First-principles data

Compound, Case, Theory, Remark, kB T² d ln k_des/dT for molecular desorption at 400 °C [eV], log10 of the molecular desorption rate constant in s⁻¹ at 250 °C, log10 of the molecular desorption rate constant in s⁻¹ at 400 °C, log10 of the molecular desorption rate constant in s⁻¹ at 550 °C
"Cu (100), bare", "MoCl5 adsorbed on a full inhibitor layer of aniline (bound by aniline → C6H6N* + ½ H2; 3.9 per nm²), 1.01 nm² cell", transition-state theory on optB88-vdW//r2SCAN+rVV10, "not checked against measurements; it binds more strongly between the inhibitors; rates may be too high at low temperature; the adsorbed precursor is ionized, so this holds only at about one per cell; with estimated vibrations", 1.11, 6.2, 8.6, 10.1